First-principles data

[GFN1-xTB (tight binding)] SiC [Imm2], neutral C vacancy (site 2 of 3), 30-atom cell: DOS near EF (about ±0.4 eV) = 0.148 states/eV per atom